DFT results

crystal, space group, functional, result
Co₃Ga₂Al₂, No. 166, r2SCAN, volume increase of the H-filled structure relative to the unfilled host 3.2 %; average binding energy of interstitial H -0.10 eV; hydrogen uptake in atoms per formula unit 2; decomposition energy after filling with hydrogen (negative if stable) 93 meV atom⁻¹; volume increase per H atom 1.4 Å³
TcAu₂Tl₅, No. 12, r2SCAN, crystallographic density D_x 12.52 g/cm^3; decomposition energy ΔE_d (compound minus competing phases) 66 meV atom⁻¹; E_coh 2.92 eV/atom; Fermi-level density of states 0.50 per eV per atom